Formula; System; Method; Remark; Result
beta-Si₃N₄; C dopant on a Si site adjacent to a C dopant on a N site, charge +1, on the N site with 3 Si at 1.73 Å, atom: C with 1 C at 1.68 Å, 1 N at 1.82 Å and 2 Si at 1.93 Å, part of the defect; r2SCAN; -; QTAIM atomic charge of C in the ground state -1.11 e
Al(CH₃)₃ on Cp-covered NiAl(110) (mixed Al/Ni termination, initially 1.8 Cp ligands per nm²); lateral cell area: 1.64 nm²; optB88-vdW//rev-vdW-DF2; "the same calculation in rev-vdW-DF2 missed its lab check on clean surfaces; the clean surface's cell may differ in width"; shift in adsorption energy vs. the clean surface (positive if weaker) -0.19 eV
clean TaC(100) surface; "surface Ta atom (bonded to 6 C; 2.3 Å below the surface's top heavy atom; one of 13 alike)"; RPBE ΔSCF on r2SCAN+rVV10 geometries; "its lab check passed, but had no case like this; its calibration, in a metal, may not carry over"; Ta 4f7/2 BE (vs. E_F, one-point calibration to experiment) 23.34 eV
amorphous InGaO_x (In/Ga = 3/1); "O atom (neighbours In at 2.00 Å (which has 5 O), In at 2.03 Å (5 O), In at 2.24 Å (6 O), In at 2.62 Å (6 O); 2.72 Å from the defect) at an O vacancy holding one H (charge +1; as H on metal; the missing O was bonded to 3 In; nearest metals In at 2.0 Å, In at 2.1 Å, In at 2.2 Å, In at 3.7 Å and In at 3.7 Å)"; r2SCAN; "such values missed their lab check; a learned potential made the glass"; "¹⁷O quadrupole coupling constant (C_Q) 4.16 MHz; η (EFG) 0.18"